Simulation summary

PBEsol with a finer k-mesh on r2SCAN+rVV10 geometries run on shorted FeCAP made of (001)-oriented Pca21 Hf0.5Zr0.5O2 and (111)-oriented, titanium-terminated TiN electrodes, 8 cation planes thick, ordered alloy, rock-salt TiN strained to fit the film, single domain, polarization counted from cubic fluorite, with Ge in place of all the outermost cations at its top interface (remark: not checked against measurements; an interface reacted) finished: Eup − E_down per unit area = -0.87 J/m^2
PBEsol with a finer k-mesh on r2SCAN+rVV10 geometries run on short-circuited RhAl/PbZr0.5Ti0.5O3/RhAl (001) heterostructure with Rh-terminated RhAl and with PbZr0.5Ti0.5O3 in the tetragonal P4mm phase, 16 cation planes thick, ending in (Zr,Ti)O2 below and PbO above, ordered alloy, CsCl-type RhAl strained to fit the film, abrupt single-domain model (remark: not checked against measurements; the electrode is strained by up to 5.2%) finished: Eup − E_down per unit area = -0.21 J/m^2
PBEsol with a finer k-mesh on r2SCAN+rVV10 geometries run on Rh(111)/Pca2_1-Hf0.5Zr0.5O2(111)/Rh(111) junction in short circuit, 6 cation planes thick, ordered alloy, fcc Rh strained to fit the film, abrupt single-domain model, polarization counted from cubic fluorite, with 1/2 O removed for each outermost cation at its top interface (remark: not checked against measurements) finished: Eup − E_down per unit area = -0.03 J/m^2
r2SCAN+rVV10 run on shorted FeCAP made of (001)-oriented Pca21 ZrO2 and (111)-oriented, titanium-terminated TiN electrodes, 8 cation planes thick, rock-salt TiN strained to fit the film, abrupt single-domain model, polarization counted from cubic fluorite, with 1/2 N added for each outermost cation at its top interface (remark: not checked against measurements) finished: Eup − E_down per unit area = -0.21 J/m^2, top-electrode voltage at which both polarization states are equally stable (to first order) = 0.23 V
LDA on r2SCAN+rVV10 geometries run on short-circuited Cr(001)/PbZr0.5Ti0.5O3(001)/Cr(001) capacitor with a tetragonal P4mm film, 16 cation planes thick, ending in (Zr,Ti)O2 below and PbO above, ordered alloy, bcc Cr strained to fit the film, abrupt single-domain model (remark: not checked against measurements; an energy is sensitive to spin) finished: Eup − E_down per unit area = 0.45 J/m^2
PBEsol on r2SCAN+rVV10 geometries run on Pt(111)/Pca2_1-Hf0.5Zr0.5O2(111)/Pt(111) junction in short circuit, 6 cation planes thick, ordered alloy, fcc Pt strained to fit the film, abrupt single-domain model, polarization counted from cubic fluorite, with 1 O added for each outermost cation at its top interface (remark: not checked against measurements; an electrode reconstructed; an energy is sensitive to the k-mesh) finished: Eup − E_down per unit area = -0.30 J/m^2